tin-doped ZrO<sub>2</sub> in the polar Pca2_1 phase, Sn on 6.25% of cation sites, (111) film at -2% biaxial strain, one quasi-random Zr30Sn2O64 cell, uniform polarization reversal with oxygen crossing the cation planes, through Pbcm by r2SCAN+rVV10 → transition-state cell volume normalised by the number of cation sites 32.54 Å³, calculated band gap E<sub>g</sub> (at the transition state) 4.42 eV
B3-type AlN with cation-site occupancies of 16.7% Mg and 16.7% Ge, stress-free, one quasi-random Al32Mg8Ge8N48 cell by r2SCAN+rVV10 → average volume per cation 21.65 Å³
Ag-substituted Pbca ZrO<sub>2</sub> (antipolar orthorhombic), Ag/(all cations) = 6.25%, compensating O vacancy site fraction = 4.69%, stress-free, one quasi-random Zr30Ag2O61 cell by r2SCAN+rVV10 → average volume per cation 33.86 Å³
wurtzite AlN with Zn on 8.33% of the cation sites and Zr on 8.33% of the cation sites, (0001) film at +3% biaxial strain, one quasi-random Al40Zn4Zr4N48 cell, uniform polarization reversal through the layered hexagonal structure by r2SCAN+rVV10 → transition-state cell volume normalised by the number of cation sites 20.15 Å³, c/a ratio at the saddle point 1.344, calculated band gap E<sub>g</sub> (at the transition state) 2.25 eV
polar orthorhombic ZrO<sub>2</sub> (space group 29) with cation-site Ba at 6.25% and compensating O vacancies on 3.12% of the O sublattice, (111) film at -2% biaxial strain, one quasi-random Zr30Ba2O62 cell, uniform polarization reversal with oxygen crossing the cation planes, through Pbcm by r2SCAN+rVV10 → transition-state cell volume normalised by the number of cation sites 33.51 Å³, calculated band gap E<sub>g</sub> (at the transition state) 3.87 eV
wurtzite AlN with Sr on 25% of the cation sites and Hf on 25% of the cation sites, stress-free, one quasi-random Al24Sr12Hf12N48 cell, uniform polarization reversal through the layered hexagonal structure by r2SCAN+rVV10 → transition-state cell volume normalised by the number of cation sites 26.70 Å³, c/a ratio at the saddle point 1.213, calculated band gap E<sub>g</sub> (at the transition state) 1.56 eV
tin-doped Hf<sub>0.5</sub>Zr<sub>0.5</sub>O<sub>2</sub> in the polar Pca2_1 phase, Sn on 6.25% of cation sites, (111) film at -2% biaxial strain, one quasi-random Hf15Zr15Sn2O64 cell, uniform polarization reversal with oxygen crossing the cation planes, through Pbcm by r2SCAN+rVV10 → transition-state cell volume normalised by the number of cation sites 32.17 Å³, calculated band gap E<sub>g</sub> (at the transition state) 4.54 eV
polar orthorhombic (Pca21) ZrO2 with Ca on 6.25% of the cation sites and compensating vacancies on 3.12% of the O sites, clamped to the polar phase's (001) plane at +2% biaxial strain, in its own lowest orientation, one quasi-random Zr30Ca2O62 cell by r2SCAN+rVV10 → average volume per cation 34.79 Å³, σ<sub>in</sub>-plane, mean (+ tensile, − compressive) 4.3 GPa
layer-ordered lanthanum-substituted HfO<sub>2</sub> in the polar oIII phase (Pca2_1, 12.5 cat.% dopant filling consecutive cation planes in turn normal to a, compensated by V_O on 3.12% of the O sublattice), stress-free, Hf28La4O62 cell by r2SCAN+rVV10 → average volume per cation 34.51 Å³, d<sub>polar</sub>, anion average, referenced to fluorite sites 0.195 angstrom
polar orthorhombic (Pca21) HfO<sub>2</sub> with Ca on 3.12% of the cation sites and Mo on 3.12% of the cation sites, stress-free, one quasi-random Hf30CaMoO64 cell by r2SCAN+rVV10 → average volume per cation 33.21 Å³, d<sub>polar</sub>, anion average, referenced to fluorite sites 0.284 angstrom
polar orthorhombic (Pca21) ZrO<sub>2</sub> with Mg on 6.25% of the cation sites and Mo on 6.25% of the cation sites, stress-free, one quasi-random Zr28Mg2Mo2O64 cell, uniform polarization reversal with the polar and spacer layers swapping roles by r2SCAN+rVV10 (remark: the band's highest image may be no saddle; another path to the same state is lower) → transition-state cell volume normalised by the number of cation sites 36.22 Å³, calculated band gap E<sub>g</sub> (at the transition state) 2.64 eV
zinc blende GaN with Be on 25% of the cation sites and Si on 25% of the cation sites, stress-free, one quasi-random Ga24Be12Si12N48 cell by r2SCAN+rVV10 → average volume per cation 19.63 Å³
cubic (zinc blende) Al<sub>0.67</sub>Sc<sub>0.33</sub>N with 4.17% cation substitution by Zn and 4.17% anion substitution by O, stress-free, one quasi-random Al30Sc16Zn2N46O2 cell by r2SCAN+rVV10 → average volume per cation 23.34 Å³
Hf<sub>0.5</sub>Zr<sub>0.5</sub>O<sub>2</sub>:(Sc,H) in the polar Pca2₁ phase, 3.12% cation-site Sc and 1.56% anion-site H, stress-free, one quasi-random Zr16Hf15ScO63H cell by r2SCAN+rVV10 → average volume per cation 33.47 Å³, d<sub>polar</sub>, anion average, referenced to fluorite sites 0.284 angstrom
o-ZrO<sub>2</sub> (Pca2₁, polar) with 3.12% of O sites vacant and uncompensated, (001) film at 0% biaxial strain, Zr32O62 cell, uniform polarization reversal through the tetragonal structure by r2SCAN+rVV10 → transition-state cell volume normalised by the number of cation sites 33.95 Å³, calculated band gap E<sub>g</sub> (at the transition state) 1.33 eV
polar orthorhombic (Pca21) Hf<sub>0.5</sub>Zr<sub>0.5</sub>O<sub>2</sub> with Al on 12.5% of the cation sites and Mo on 6.25% of the cation sites, stress-free, one quasi-random Hf13Zr13Al4Mo2O64 cell, uniform polarization reversal with oxygen crossing the cation planes, through Pbcm by r2SCAN+rVV10 → transition-state cell volume normalised by the number of cation sites 31.93 Å³, calculated band gap E<sub>g</sub> (at the transition state) 1.31 eV
Cr-doped wurtzite GaN with Cr on 8.33% of cation sites, stress-free, one quasi-random Ga44Cr4N48 cell by r2SCAN+rVV10 → average volume per cation 22.70 Å³, lattice constant ratio (c/a) 1.625, average internal parameter u 0.3771, total magnetic moment of the cell (spin only, ferromagnetic initialization) 12 μB
polar orthorhombic (Pca21) ZrO2 with Zn on 3.12% of the cation sites and compensating vacancies on 1.56% of the O sites, (001) film at +2% biaxial strain, one quasi-random Zr31ZnO63 cell, uniform polarization reversal with the polar and spacer layers swapping roles by r2SCAN+rVV10 → transition-state cell volume normalised by the number of cation sites 35.02 Å³, calculated band gap E<sub>g</sub> (at the transition state) 3.90 eV
wurtzite-type GaN with lithium substituted on 4.17% and silicon on 8.33% of the cation sites, stress-free, one quasi-random Ga42Si4Li2N48 cell, uniform polarization reversal through the layered hexagonal structure by r2SCAN+rVV10 → transition-state cell volume normalised by the number of cation sites 21.70 Å³, c/a ratio at the saddle point 1.412, calculated band gap E<sub>g</sub> (at the transition state) 1.83 eV
P42/nmc tetragonal HfO<sub>2</sub> containing 6.25% magnesium and 6.25% tungsten on the metal sites, stress-free, one quasi-random Hf28Mg2W2O64 cell by r2SCAN+rVV10 (remark: the tetragonal cell is distorted, and is tetragonal only on average) → average volume per cation 33.23 Å³
polar orthorhombic (Pca21) Hf0.5Zr0.5O2 with Er on 6.25% of the cation sites and compensating vacancies on 1.56% of the O sites, (111) film at -2% biaxial strain, one quasi-random Hf15Zr15Er2O63 cell, uniform polarization reversal with the polar and spacer layers swapping roles by r2SCAN+rVV10 (remark: 4f levels left out) → transition-state cell volume normalised by the number of cation sites 33.32 Å³, calculated band gap E<sub>g</sub> (at the transition state) 4.07 eV
Ba-substituted Pbca Hf<sub>0.5</sub>Zr<sub>0.5</sub>O<sub>2</sub> (antipolar orthorhombic), Ba/(all cations) = 6.25%, compensating O vacancy site fraction = 3.12%, clamped to the polar phase's (001) plane at +2% biaxial strain, in its own lowest orientation, one quasi-random Hf15Zr15Ba2O62 cell by r2SCAN+rVV10 → average volume per cation 34.37 Å³, σ<sub>in</sub>-plane, mean (+ tensile, − compressive) 4.4 GPa
wurtzite-type GaN with beryllium substituted on 8.33% and tin on 8.33% of the cation sites, stress-free, one quasi-random Ga40Be4Sn4N48 cell, uniform polarization reversal through the layered hexagonal structure by r2SCAN+rVV10 → transition-state cell volume normalised by the number of cation sites 22.43 Å³, c/a ratio at the saddle point 1.462, calculated band gap E<sub>g</sub> (at the transition state) 1.50 eV
polar orthorhombic (Pca21) ZrO2 with In on 6.25% of the cation sites and compensating vacancies on 1.56% of the O sites, (001) film at +2% biaxial strain, one quasi-random Zr30In2O63 cell, uniform polarization reversal with the polar and spacer layers swapping roles by r2SCAN+rVV10 (remark: the band's highest image may be no saddle) → transition-state cell volume normalised by the number of cation sites 35.19 Å³, calculated band gap E<sub>g</sub> (at the transition state) 3.85 eV